formula & space group & theory & σ$_{c}$/τ (undoped, 300 K) [×10¹⁸ per Ω m s] & σ$_{c}$/τ (undoped, 600 K) [×10¹⁸ per Ω m s] & σ$_{c}$/τ (undoped, 900 K) [×10¹⁸ per Ω m s] \\
\hline
La$_{3}$N$_{2}$Sb & Pmmn, no. 59 & HSE06 + spin-orbit coupling & 0.014 & 0.39 & 1.5 \\